DFT results

Task: estimate the r2SCAN+rVV10 result for one Co atom on free-standing monolayer 1T-PtSe2 with one Se vacancy in the upper face (where it lands from above, in a periodic sheet of 47 atoms).
Answer: highest filled level relative to the vacuum (on the atom's side) -5.60 eV and lowest empty level relative to the vacuum (on the atom's side) -4.47 eV

Q: What does r2SCAN+rVV10 give for single Cr adatom on a free-standing pristine 1H-MoTe2 monolayer (as adsorbed, periodic sheet model with 63 atoms)?
A: The highest filled level relative to the vacuum (on the atom's side) is -4.13 eV and the lowest empty level relative to the vacuum (on the atom's side) is -3.82 eV.

Task: estimate the r2SCAN+rVV10 result for single Ru atom on freestanding monolayer 1H-WS2 with an O_S substitutional defect in the upper face (relaxed adsorption geometry, approach from above, periodic sheet of 81 atoms).
Answer: highest filled level relative to the vacuum (on the atom's side) -4.95 eV and lowest empty level relative to the vacuum (on the atom's side) -4.09 eV

Task: estimate the HSE06+rVV10 on r2SCAN+rVV10 geometries result for one Mo atom adsorbed on 6% biaxially tensile-strained free-standing monolayer h-BN with a single B vacancy (as adsorbed, periodic sheet model with 71 atoms).
Answer: highest filled level relative to the vacuum (on the atom's side) -5.22 eV and lowest empty level relative to the vacuum (on the atom's side) -1.99 eV

Q: What does HSE06+rVV10 on r2SCAN+rVV10 geometries give for single Re atom on unsupported 1H-phase MoS2 monolayer with a pore left by removing one Mo and its full shell of six S (as adsorbed, periodic sheet model with 74 atoms)?
A: The highest filled level relative to the vacuum (on the atom's side) is -6.10 eV and the lowest empty level relative to the vacuum (on the atom's side) is -5.21 eV.

Task: estimate the HSE06+rVV10 on r2SCAN+rVV10 geometries result for Cs adatom on a free-standing 1H-WS2 monolayer with a V_S2 column vacancy (top and bottom S of the same column missing) (as adsorbed, periodic sheet model with 79 atoms).
Answer: highest filled level relative to the vacuum (on the atom's side) -4.31 eV and lowest empty level relative to the vacuum (on the atom's side) -3.40 eV

Task: estimate the HSE06+rVV10 on r2SCAN+rVV10 geometries result for Li (single atom) / free-standing pristine 1L 1T-HfS2 (as adsorbed, periodic sheet model with 48 atoms) (remark: the spin state depends on the k-mesh).
Answer: highest filled level relative to the vacuum (on the atom's side) -4.73 eV and lowest empty level relative to the vacuum (on the atom's side) -4.48 eV

Task: estimate the r2SCAN+rVV10 result for single Ir atom on freestanding monolayer 1H-MoS2 with an O_S substitutional defect in the upper face (relaxed adsorption geometry, approach from above, periodic sheet of 81 atoms).
Answer: highest filled level relative to the vacuum (on the atom's side) -5.54 eV and lowest empty level relative to the vacuum (on the atom's side) -4.96 eV

Q: What does HSE06+rVV10 on r2SCAN+rVV10 geometries give for free-standing monolayer 1H-MoS2 at 2% biaxial tension with two S vacancies, one in each face and as close as possible, plus one adsorbed Na atom (as adsorbed, periodic sheet model with 79 atoms)?
A: The highest filled level relative to the vacuum (on the atom's side) is -5.44 eV and the lowest empty level relative to the vacuum (on the atom's side) is -4.23 eV.

Q: What does r2SCAN+rVV10 give for Re adatom on freestanding h-BN monolayer with a one-ring, six-atom pore, 6 rim atoms each bonded to one H (as adsorbed, periodic sheet model with 72 atoms)?
A: The highest filled level relative to the vacuum (on the atom's side) is -4.70 eV and the lowest empty level relative to the vacuum (on the atom's side) is -2.79 eV.

Task: estimate the r2SCAN+rVV10 result for one Al atom on free-standing monolayer 1H-WS2 with two S vacancies, one in each face and as close as they can be (where it lands, in a periodic sheet of 79 atoms).
Answer: highest filled level relative to the vacuum (on the atom's side) -5.39 eV and lowest empty level relative to the vacuum (on the atom's side) -4.63 eV

Task: estimate the HSE06+rVV10 on r2SCAN+rVV10 geometries result for one Sb atom on free-standing monolayer h-BN with a four-atom hole (one N and its three neighbours) whose 6 rim atoms are replaced by O (where it lands, in a periodic sheet of 68 atoms).
Answer: highest filled level relative to the vacuum (on the atom's side) -5.37 eV and lowest empty level relative to the vacuum (on the atom's side) -2.57 eV